Simulation summary

formula  case  theory  remark  shortest I_ads–Hf_surf bond distance [Å]  largest change in iodine-hydrogen bond length on adsorption [Å]
HI/monoclinic HfO2(-111) adsorption system, bare surface  coverage 0.76 per nm², intact  r²SCAN+rVV10  at best metastable, as a reacted form is lower in r2SCAN+rVV10  3.31  0.012